Simulation summary

vacancy-compensated Eu-doped ZrO2 (monoclinic, P21/c) with 12.5% Eu on cation sites and 3.12% vacancies on O sites, zero pressure, one Zr28Eu4O62 SQS by r²SCAN+rVV10 → effective CN of Eu 6.7, average length of bonds to Eu 2.324 Å, effective CN of Zr 6.5, average length of bonds to Zr 2.137 Å, effective CN of O 3.3, average length of bonds to O 2.151 Å